Ga at the Σ5 (310)[001] symmetric tilt grain boundary in bcc Mo, substituting for Mo 2.1 Å from the boundary plane, one solute atom per 0.78 nm²
functional: r2SCAN
remark: this method missed its lab check
solute binding energy relative to a substitutional site in bulk Mo, negative if bound: -0.15 eV

amorphous oxide with a metal composition of In:Ga:Zn = 3:1:1, O atom (bonded to 3 In; 3.07 Å from the defect) at an O vacancy holding one H (charge -1; as H on metal; the missing O was bonded to 2 In and 1 Ga; nearest metals In at 2.0 Å, Ga at 2.2 Å, In at 2.3 Å, In at 3.4 Å and Ga at 3.6 Å)
functional: LAK on r2SCAN geometries
remark: such values missed their lab check; a learned potential made the glass; metals trap two of the electrons, and in HSE06 such forms are almost never as stable as charge +1
C_Q(¹⁷O): 4.09 MHz